DFT results

Calculations on monoclinic BaSrTiS₄ (space group #11) with r²SCAN yield an E_form of -2.1 eV/atom.
With PET-OMat-S (machine-learned potential), we obtain for tetragonal TiAlSb (space group #129) a single-crystal elastic constant C44 of 44.74 GPa, a ν_VRH of 0.301, a polycrystalline longitudinal elastic wave velocity vl of 5.054 km s⁻¹, a polycrystalline transverse sound velocity of 2.697 km s⁻¹ and a ΘD (elastic) of 332.1 K.
With r²SCAN, we obtain for rhombohedral Mg₃HgS₂Se₂ (space group #160) (on the lattice of Cd3HgS2Se2) a lowest optical phonon frequency at Γ (imaginary shown as negative) of 29.92 1/cm.
With HSE06, we obtain for TaTiNb4Si4 (space group P4/m) (+0.5% biaxial strain in the (001) plane) a calculated energy gap of 0.0 eV.
Calculations on trigonal Ag₂ZnGa₂ (space group #164) with r²SCAN yield an E_form of 0.1 eV/atom.
With r²SCAN, we obtain for ScHf3Ti2 (space group Amm2) a Hf–neighbour distance averaged over the 12 closest atoms of 3.093 Å.
With CHGNet 0.3.0 (machine-learned potential), we obtain for trigonal B₂Al₄P₅As (space group #156) (-0.75% biaxial strain in the (0001) plane) a lowest optical phonon frequency at Γ (imaginary shown as negative) of 35.11 1/cm.
Calculations on Ta2TiNi6Al3 (space group Immm) with PBEsol yield a density of states within about 0.4 eV of the Fermi energy of 0.699 states/eV per atom, a highest Γ-point phonon frequency of the simulation cell of 325.8 1/cm and a TiNi₂Al–TaNi₂Al mixing energy (Fm3̄m endmembers as reference) of 0.003 meV per atom.